With r2SCAN on r2SCAN+rVV10 geometries, we obtain for a substrate-free ZrO$_2$ film 6 cation layers thick, cut parallel to the (110) plane of the tetragonal P42/nmc crystal (hkl for a 3.6 × 3.6 × 5.2 Å cell, ε$_{biax}$ = -1.5%, bare) (remark: not checked against measurements) an energy of the corresponding bulk at the same strain with respect to unstrained monoclinic (P21/c) bulk of 109.1 meV per cation.

Calculations on a free-standing Hf$_{0.5}$Zr$_{0.5}$O$_2$ slab (parent phase: polar orthorhombic Pca21, orientation: (010), cation layers: 6) (clean slab, biaxial strain of +1.5%, polar axis along c, alternating Hf/Zr layers) with r2SCAN+rVV10 (remark: not checked against measurements) yield an energy of the corresponding bulk at the same strain with respect to unstrained monoclinic (P21/c) bulk of 57.3 meV per cation.